crystal	symmetry	theory	result
SbTe2	P-3m1	rev-vdW-DF2	mean atomic volume 31.9 Å³ per atom
PbHgSe2	P3m1	r2SCAN+rVV10	rigidity modulus 11 GPa; Young's modulus 32 GPa